Simulation summary

tetragonal YBiO (space group P4/nmm) by r²SCAN → E_form -2.34 eV per atom